Simulation summary

According to r²SCAN+rVV10, a polar o-phase (Pca21) ZrO$_2$ (100) film with 6 layers of metal ions and vacuum on both sides (polar along c, each face carrying 2 HF per 26 Å² surface cell) (remark: not checked against measurements) has a surface stress along the 5.06 Å cell edge (tensile positive) of 0.07 N/m, a diagonal component of the surface stress tensor perpendicular to the 5.06 Å lattice vector (tension taken as positive) of -1.66 N/m and a magnitude of the surface shear stress along the 5.06 Å cell edge of 0.56 N/m.
At the r²SCAN+rVV10 level, β-Si$_3$N$_4$(0001) carrying OH at 6.0 per nm² and NH at 6.0 per nm², with 6.0 OH per nm² converted to Cl (in-plane supercell area: 1.50 nm2) (remark: the starting surface has a lower form) shows an average Bader charge on added Cl atoms coordinated to 1 Si of -0.79 e and a mean bonded Cl-Si interatomic distance, added Cl attached to 1 Si of 2.068 Å.
At the dielectric-dependent r²SCAN hybrid on r²SCAN geometries level, oxygen interstitial at the 90° Shockley partial in Si (silicon) in Fd$\bar{3}$m (Burgers vector 1/6⟨112⟩, line along ⟨110⟩, glide plane (111), core structure: glide set, with the single-period reconstruction, one defect per 15.4 Å of line) (remark: the same calculation in r2SCAN missed its lab check; may be wrong, to judge by measurements) shows a binding energy to the dislocation in charge state 0 (positive = attractive) of 0.95 eV.
At the scalar-relativistic r²SCAN level, an isolated Mo⁰–Tl⁰ atom pair (lowest of the calculated electronic states) shows a highest occupied molecular orbital (HOMO) energy at r = 0.4 Å of -3.39 eV, a highest occupied molecular orbital (HOMO) energy at r = 0.45 Å of -3.44 eV, a highest occupied molecular orbital (HOMO) energy at r = 0.5 Å of -4.41 eV, a highest occupied molecular orbital (HOMO) energy at r = 0.6 Å of -4.21 eV, a highest occupied molecular orbital (HOMO) energy at r = 0.7 Å of -4.06 eV and a highest occupied molecular orbital (HOMO) energy at r = 0.8 Å of -3.88 eV.
At the PBEsol + dilute-defect thermodynamics level, Al on Nb's site in Al3Nb in I4/mmm (D022 structure) (remark: not checked against measurements) shows an E$_f$^eff (300 °C, stoichiometric) of 2.65 eV, an apparent activation energy of defect formation at 300 °C for a 0.2 at.% Al excess of 0.32 eV and an apparent activation energy of defect formation at 300 °C for a 0.2 at.% Nb excess of 4.39 eV.
According to r²SCAN+rVV10, wurtzite AlN with Ca on 16.7% of the cation sites and Hf on 16.7% of the cation sites ((0001) film at -3% biaxial strain, one quasi-random Al32Ca8Hf8N48 cell) has a volume per cation of 23.45 Å³, a ratio of lattice constants c/a of 1.654, a mean wurtzite internal parameter u of 0.3768 and an average in-plane normal stress, (σ$_1$ + σ$_2$)/2, tension positive of -9.2 GPa.
According to PBE0-D3(BJ)/SMD//B3LYP-D4 with no outer waters, the aqueous half-reaction [MoO2F(OH)(H2O)2] + H⁺ + e⁻ ⇌ [MoOF(OH)2(H2O)2] (remark: the same calculation in ωB97M-V/SMD missed its lab check; the method's mean absolute error on like measurements is 0.38 V) has a standard-state reduction potential referenced to SHE of 0.09 V.
According to scalar-relativistic r²SCAN, an isolated pair of neutral Fe and Te atoms (lowest electronic state found, spin-unrestricted) has a N↑ − N↓ at 0.7 Å separation of 2, a N↑ − N↓ at 0.8 Å separation of 0.00, a N↑ − N↓ at 0.9 Å separation of 0.00, a N↑ − N↓ at 1 Å separation of 2, a N↑ − N↓ at 1.1 Å separation of 2 and a N↑ − N↓ at 1.2 Å separation of 2.
According to rev-vdW-DF2, the surface reaction Me-amd(ads) + CH$_3$OH(ads) → HMe-amd(ads) + CH$_3$O(ads) on Ru(10$\bar{1}$1) (HMe-amd: N,N'-dimethylacetamidine, Me-amd: N,N'-dimethylacetamidinate) has a breaking O-H bond distance at the TS of 1.16 Å, a N···H distance in the TS geometry (bond making) of 1.35 Å, an abs(ν$_{imag}$) at the TS, rigid slab of 657 cm⁻¹, a q$_{ads}$(TS), net Bader charge of -0.71 e and a ZPE correction to the forward barrier of -0.12 eV.
According to transition-state theory on r²SCAN+rVV10, the reaction O-H* + Ru(tmm)(CO)3 → O-Ru(CO)3(tmm·H)* (Ru(tmm)(CO)3 = tricarbonyl(trimethylenemethane)ruthenium) at a full inhibitor layer of benzotriazole (bound by benzotriazole + OH* → C6H4N3* + H2O; 2.1 per nm²) on amorphous SiO$_2$ surface bearing 4.1 OH groups per nm² (at a gas pressure of 10 Pa, in a 1.45 nm² simulation cell) (remark: not checked against measurements; one patch of a glass that a learned potential made; the product can fall back, so it assumes a further step that takes 1 s; the slab has a lower form; with estimated vibrations) has a log10 of the site-normalized net reaction rate in s⁻¹ at 150 °C, with competing channels neglected of -9.7, a log10 of the site-normalized net reaction rate in s⁻¹ at 250 °C, with competing channels neglected of -8.6 and a log10 of the site-normalized net reaction rate in s⁻¹ at 350 °C, with competing channels neglected of -9.3.
At the r2SCAN meta-GGA level, an In atom (with a share of the trapped electrons; neighbours O at 2.11, 2.14 and 2.20 Å; nearest metal Ga at 2.69 Å; 3.51 Å from the defect) at interstitial H (charge -1; as a hydroxyl; nearest metals Ga at 2.5 Å, In at 2.6 Å, Ga at 2.6 Å, In at 2.8 Å and Ga at 2.9 Å) in amorphous indium-gallium oxide (1:2 In:Ga) (remark: a learned potential made the glass; metals trap two of the electrons, and in HSE06 such forms are almost never as stable as charge +1; includes a lasting rearrangement of the glass) shows a number of s electrons gained within the atom's sphere on introducing the defect of 0.15.
At the r²SCAN+rVV10 level, a wurtzite-phase Al$_{0.67}$Sc$_{0.33}$N(0001) layer between two aluminum (111) contacts held at the same potential (8 cation planes thick, ordered alloy with zigzag chains of the rarer cation, fcc Al strained to fit the film, abrupt single-domain model, with 1/3 N removed for each outermost cation at its top interface, polarized away from the top interface, at the interface that the polarization points away from) (remark: not checked against measurements) shows an interface distance d from the film's terminal cations to the electrode's first atomic layer of 2.73 Å, an interface-plane rumpling on the electrode side of 0.72 Å, a Bader charge per unit area of the electrode half nearer the interface of 3.07 e/nm², an average net charge on the film's outermost nitrogen atoms from Bader analysis of -2.32 e and a greatest out-of-plane protrusion of the film's N atoms past its interfacial cation layer of 0.54 Å.
According to ωB97M-V, the gas-phase reaction Al(Me-amd)(CH3)2 → AlH(CH3)2 + CH3NC(CH3)NCH2 (Me-amd: N,N'-dimethylacetamidinate) (remark: this method missed its lab check on main-group barriers; the saddle lies below the separated products; a bond opens before this saddle, over an unknown barrier) has an enthalpy of activation at 298 K for a single step of 201.1 kJ/mol and a ΔS‡(298 K, 1 bar), single step of -20 J/(mol K).
According to HSE06 hybrid DFT, P21/c HfO$_2$ with 12.5% of the cations replaced by Bi, charge-balanced by O vacancies at 3.12% site concentration (stress-free, Hf$_{28}$Bi$_4$O$_{62}$ SQS supercell, one configuration) (remark: not checked against measurements) has a computed band-gap energy (counting any defect levels) of 3.74 eV.
According to binary-encounter-Bethe (BEB) theory on Hartree-Fock orbitals with an ωB97M-V threshold, gaseous MnCl (name: manganese monochloride) (remark: not checked against measurements; Hartree-Fock's electronic state may differ from DFT's) has a σ$_{max}$ (total electron-impact ionization) of 7.12 Å² and an E(σ$_{max}$) for electron-impact ionization of 64 eV.
According to rev-vdW-DF2//r²SCAN+rVV10, the ligand transfer F* + TiCl4 → Cl* + TiFCl3, which hands Cl to the added Al atom (originally bonded to 5 F) on α-AlF3(01-12) with one added AlF3 unit (1.92 nm² cell) (remark: r2SCAN+rVV10 missed its lab check on barriers; a higher saddle may lie on the way; a lower path may exist; the barrier may be largely the molecule's release from another site) has a barrier height measured from the adsorbed state of 1.52 eV, an apparent activation barrier relative to the separated reactants of 0.26 eV, a reverse activation barrier relative to the adsorbed products of 1.59 eV and an overall energy barrier, desorption included (largest energy rise from any state to any later state) of 1.52 eV.